Computed values

[the Bethe-Salpeter equation (on r2SCAN's bands)] potassium amide (P2_1/m, monoclinic): total oscillator strength f_tot of the first bright exciton = 1.40 per nm³, exciton singlet–triplet splitting = 248.9 meV, lowest bright exciton oscillator strength for optimally polarised light = 4.2 per nm³, E_b^BSE (lowest singlet exciton) = 0.945 eV, energy of the first bright exciton relative to the lowest singlet exciton = 0.000 meV